Simulation summary

KTl2AgH4 (Imm2, No. 44) / r2SCAN / photon energy at which the absorption coefficient reaches 10 μm⁻¹: 2.305 eV / reflectance at 589 nm: 29.67 % / imaginary refractive index (589 nm): 0.361 / real part of the complex refractive index at 193 nm: 1.155 / imaginary refractive index (193 nm): 1.217
Al5P4Sb (I-4, No. 82), (100) slab, 17.7 Å film / HISS+SOC / EA: 4.16 eV
NiCu7Zn4 (P-1, No. 2), Au_{Cu} (next to 7 Cu, 2 Ni and 3 Zn), 1 in 14 / r2SCAN / ΔE_sub: -0.02 eV
Na4NpO5 (I4/m), P substituting for O (6-fold site), 1 in 20 / PBE0 / computed largest eigenvalue gap in the neighborhood of the Fermi level: 1.950 eV / computed gap between the highest occupied and lowest unoccupied levels: 0.672 eV / net magnetic moment of the simulation cell (spin only): 3 μB / highest spin magnetic moment among all atomic sites: 0.991 μB
Zr3NbTe8 (R-3m), sheet, 1 layer / BEEF-vdW (remark: doubtful) / density of states N(E) averaged over approximately E_F ± 0.2 eV: 0.283 states/eV per atom
Ti4Co7Ge6 (Im-3m, No. 229) / AM05 / density of states N(E) averaged over approximately E_F ± 0.4 eV: 0.774 states/eV per atom
Mg2LaSi2 (I4/mmm, No. 139) / AM05 / density of states N(E) averaged over approximately E_F ± 0.4 eV: 0.444 states/eV per atom
TiTa2V3C3 (P3m1, No. 156), Mn_{V} (site 1 of 3), 1 in 12 / rMS-RPBEl (remark: doubtful: it includes the strain energy of another functional's geometry) / ΔE_sub: 0.66 eV